Simulation summary

1. amorphous Ga-Zn oxide (Ga:Zn = 2:1), O vacancy (charge +1; the missing O was bonded to 2 Ga and 1 Zn; nearest metals Ga at 1.9 Å, Zn at 2.2 Å, Ga at 2.7 Å, Ga at 3.1 Å and Ga at 3.3 Å): LAK on r²SCAN geometries (remark: not checked against measurements; a learned potential made the glass; this form is never the stable one in HSE06) standard deviation of the whole ESR pattern from In, Ga and H hyperfine splittings 119.5 mT, standard deviation of the whole ESR pattern from In, Ga and H hyperfine splittings (without the nucleus that adds most) 2.3 mT, participation ratio of the spin (as a share of a cell of about 170 atoms) 0.028
2. gas-phase reaction of the N,N'-dimethylacetamidinate complex Ir(Me-amd)(CO)2 with HCOOH to form Ir(HCOO)(CO)2 and N,N'-dimethylacetamidine, HMe-amd: N,N'-dimethylacetamidine, Me-amd: N,N'-dimethylacetamidinate: transition-state theory with Eckart tunneling on ωB97M-V//ωB97X-D3(BJ) (remark: this method missed its lab check on rates) log10 of the rate constant in cm³ molecule⁻¹ s⁻¹ (100 °C, high-pressure limit) -18.8, log10 of the rate constant in cm³ molecule⁻¹ s⁻¹ (200 °C, high-pressure limit) -18.2, log10 of the rate constant in cm³ molecule⁻¹ s⁻¹ (300 °C, high-pressure limit) -17.7, log10 of the rate constant in cm³ molecule⁻¹ s⁻¹ (400 °C, high-pressure limit) -17.3
3. exit-channel complex of the gas-phase protolysis Ti(CH3CH(CH3)O)4 + HCl ⟶ Ti(CH3CH(CH3)O)3Cl + CH3CH(CH3)OH, singlet state: ωB97M-V//ωB97X-D3(BJ) (remark: not checked against measurements) enthalpy at 298 K relative to the separated reactants -77.2 kJ/mol
4. t-HfO2 (112) slab in vacuum (P42/nmc, 8 cation layers), indexed with a = 3.6 Å, b = 3.6 Å, c = 5.2 Å, coverage of 1 H2O per 36 Å² on each surface: r²SCAN+rVV10 (remark: not checked against measurements; it may have no barrier to the lower form; only metastable) change from the bulk in the spacing between cation layers 1 and 2 (counted from the surface, mean of both faces) -7.9 %, change from the bulk in the spacing between cation layers 2 and 3 (counted from the surface, mean of both faces) 5.0 %, change from the bulk in the spacing between cation layers 3 and 4 (counted from the surface, mean of both faces) -0.1 %, change from the bulk in the spacing between cation layers 4 and 5 (counted from the surface, mean of both faces) -0.2 %
5. zinc-blende ZnS(110) with one H2S per top-layer Zn, one third dissociated to SH + H, O atom (in HO2; bonded to H and O; donating an H bond to S) of reacted O3 (split into HO2 (with H from the slab, on S) and HOS (with SH from the slab, on Zn)), surface concentration Γ = 0.82 nm⁻²: HSE06 ΔSCF on r²SCAN+rVV10 geometries (remark: not checked against measurements; the surface is metastable, as it has a lower form; other products may be lower; less sure, as electrons probably drifted into a level that the hole pulls down) core-level O 1s binding-energy shift (relative to O bonded to 2 O in gaseous O3) -9.40 eV
6. a-InGaZnO4 (cooling rate 270 K/ps), O atom (neighbours In at 2.03 Å (which has 5 O), In at 2.15 Å (5 O), In at 2.28 Å (6 O)), defect-free, melt-quenched sample 8, broadened by 1 eV, energy scale aligned to the experimental peak of ZnO: r²SCAN with half a core hole (remark: not checked against measurements; a learned potential made the glass) peak cross-section of the O K-edge absorption (1st of 3 peaks) 1.16 Mb, peak cross-section of the O K-edge absorption (2nd of 3 peaks) 0.89 Mb, peak cross-section of the O K-edge absorption (3rd of 3 peaks) 0.57 Mb
7. alpha-germanium, vacancy–F complex (v_Ge–F_i), at the measured lattice, charge 0, spin 1/2, about Cs symmetry, nucleus: Ge with 3 Ge at 2.43 to 2.46 Å and 1 F at 2.80 Å, with the most spin: DD-PBE0 on HSE06 geometries (remark: sensitive to the k-mesh) net spin on the atom (in its Voronoi cell) 0.418 electrons
8. fluorinated (110) face of rutile-phase SnO2 carrying 9.3 fluorine atoms per square nanometer, reaction Sn(dmae)* + F* + Hdmae(g) → Sn(dmae)2* + HF(g) (dmae = 2-dimethylaminoethoxide) at a top Sn atom (originally bonded to 5 O and 1 F), 1.29 nm² surface cell: r²SCAN+rVV10 (remark: not checked against measurements; a ligand is more a radical than an anion; a state may be metastable; its electronic state is in doubt; sensitive to the slab's thickness) reaction energy of the ligand's uptake 1.78 eV
9. bare Rh(111), band of the rock of CH3 bonded to O (2 modes per cell) at the reacting site before the step OMe* → O* + CH3* (earlier: OMe is adsorbed alone), 1.0 nm² cell: r²SCAN+rVV10 (remark: such values missed their lab check in r2SCAN+rVV10) harmonic wavenumber (intensity-weighted mean) 1153 cm-1, harmonic wavenumber with D in place of H 898 cm-1
10. 4H-silicon carbide, C antisite on the Si site complexed with a vanadium atom occupying a Si lattice site, 4H polytype, charge 0, C1 symmetry, atom: the defect's C, with 4 C as neighbours: r2SCAN single-atom (Einstein) wavenumber (stiffest axis, with all other atoms held) 724 cm-1, single-atom (Einstein) wavenumber (middle axis, with all other atoms held) 690 cm-1, single-atom (Einstein) wavenumber (softest axis, with all other atoms held) 679 cm-1
11. amorphous In-Ga-Zn oxide (In:Ga:Zn = 3:1:2), Zn atom (bonded to 4 O; 3.99 Å from the defect) at interstitial H (charge -1; as a hydroxyl; nearest metals Ga at 2.3 Å, Zn at 2.6 Å, In at 2.7 Å, Ga at 2.8 Å and In at 2.8 Å): r2SCAN (remark: not checked against measurements; a learned potential made the glass; it may ionize in a larger cell; metals trap two of the electrons, and in HSE06 such forms are almost never as stable as charge +1; without the cell's charged background, about 0.2 eV higher per unit of positive charge; with the core hole its sign may differ) initial-state Zn 1s binding-energy shift (relative to its element's mean in the defect-free film) -0.07 eV, initial-state Zn 1s binding-energy shift (relative to the same atom without the defect) -0.07 eV
12. gaseous Sn(OH)2, name: dihydroxotin: G0W0@ωB97X-D3(BJ)//ωB97X-D3(BJ) (remark: not checked against measurements) binding energy of occupied level 8 (counted from the highest, with levels of like energy grouped) 29.9 eV
13. α-quartz silica (P3_221), B–S complex (B_Si–S_O), lowest-energy structure taken separately for each charge: HSE06 (remark: the supercell may bias an open shell's anisotropy; not checked against measurements) transition level above the valence band top at a hydrostatic volume change of -1.5% (0/-1) 3.536 eV, transition level above the valence band top at a hydrostatic volume change of +1.5% (0/-1) 3.581 eV, transition level above the valence band top at -2% biaxial strain in the (001) plane (0/-1) 3.512 eV, transition level above the valence band top at +2% biaxial strain in the (001) plane (0/-1) 3.620 eV, transition level above the valence band top at -1% strain under uniaxial stress along [100] in the most favourable orientation (0/-1) 3.558 eV, transition level above the valence band top at +1% strain under uniaxial stress along [100] in the most favourable orientation (0/-1) 3.596 eV
14. theta-alumina, Pd_i diffusion, path: the lowest for long-range travel along one line, charge +2: r2SCAN (remark: a rival form or path lies close; not checked against measurements) migration volume (positive if pressure raises the barrier) 4.1 Å³, slope of the migration barrier with tensile biaxial strain in the (001) plane -268 meV/%, slope of the migration barrier with tensile strain under uniaxial stress along [100] -88 meV/%
15. oxygen vacancy in amorphous indium–zinc oxide (In:Zn atomic ratio 1:3): r2SCAN (remark: a learned potential made the glass; not checked against measurements) standard deviation over samples of the long-range migration barrier from the deepest site (charge +2) 0.19 eV
16. cubic ruthenium monosilicide (Pm-3m), added Mo atom, having replaced one Ru by kick-out, that Ru pushed off its site: r2SCAN Bader charge of Mo 0.08 e, magnetic moment of Mo 0 μB, relaxation volume 29.5 Å³, shortest Mo-Si distance 2.51 Å, shortest Mo-Ru distance 2.97 Å
17. substitutional F on the O site in amorphous In-Ga-O (In:Ga = 1:2), site-averaged value: DD-PBE0 (remark: a learned potential made the glass; not checked against measurements; a lower hop is often missed; one hop doesn't show how mobile it is; the sites that gave a value needn't be typical) lowest single-hop barrier (charge +1, F moves to another place) 1.74 eV
18. diamond cubic silicon (Fd-3m), Tc substitutional, total magnetic moment 2 μB for q = +1 and 1 μB for q = 0: r2SCAN (remark: one charge would lose its carrier to a band; such barriers missed their lab check, and real ones can be far lower) classical capture barrier from the configuration-coordinate curves (hole capture at charge 0) 0.18 eV, Marcus capture barrier (hole capture at charge 0) 0.19 eV
19. a Si vacancy with added 2 H near the interface of SiO2 on Si0.75Ge0.25(001) strained to Si, 0.9 Å into the Si0.75Ge0.25 from interface 1: r2SCAN (remark: one site in one model; shallow levels aren't counted; includes a wider rearrangement of the stack) stable charge across the gap of Si0.75Ge0.25 0.00 e
20. amorphous In-Ga-Zn-O (In:Ga:Zn = 5:1:3), O atom (bonded to 3 In and 1 Ga at 1.99 to 2.30 Å), pristine structure from quench run 6: LAK on r²SCAN geometries (remark: such values missed their lab check; a learned potential made the glass) quadrupole coupling C_Q of ¹⁷O -1.04 MHz
21. wurtzite aluminum nitride (P6_3mc), Au atom occupying an Al lattice site, total magnetic moment 1 μB for q = -1 and 0 μB for q = -2: HISS (remark: such values missed their lab check) emission width at 0 K (electron capture at charge -1) 0.45 eV
22. TaAs (I41md), free-standing 1.17 nm thick (001) film, 8 atomic layers, unlike faces with the top one Ta-terminated, with 8.4 O atoms/nm² adsorbed in an ordered layer on the top face, 300 K, current along the less conductive in-plane <100> axis: r2SCAN (remark: not checked against measurements) ballistic conductance per width 4.49 G₀/nm, ballistic conductance per cross-sectional area 0.297 ×10¹⁵ S/m², ratio to the bulk's ballistic conductance per area 7.28, ratio to the bulk's conductivity (at the same constant relaxation time) 6.84
23. InGaAs2, recoiling In atom, CuAu-ordered zinc blende structure, bonded to 4 As, 144-atom cell at 0 K, kicked about 3° off [-1-1-1], 67° from pointing at a bonded neighbour, on a line that passes 2.1 Å from the As atom 4.3 Å ahead, one trajectory after a recoil of 9.09 eV: r²SCAN molecular dynamics (remark: may be off, as a trajectory didn't conserve energy well) distance of the struck atom from its site (at 8.04 fs) 0.31 Å, distance of the struck atom from its site (at 10.99 fs) 0.42 Å, distance of the struck atom from its site (at 16.99 fs) 0.65 Å, distance of the struck atom from its site (at 23.17 fs) 0.87 Å, distance of the struck atom from its site (at 32.79 fs) 1.21 Å, distance of the struck atom from its site (at 49.94 fs) 1.76 Å
24. fourth transition state in the aqueous cleavage of the Si-N bond of SiF3-NHSiF3 (a cluster model of silicon nitride) by HF, 3 further explicit waters, etchant at 1 mol/L, associative path; at this point: Si-N breaks and H transfer: ωB97M-V/SMD//B3LYP-D4 Si-N Wiberg bond order (bond to the leaving group) 0.04, intrinsic atomic orbital charge on the central Si 2.05 e, intrinsic atomic orbital charge on the leaving N -1.05 e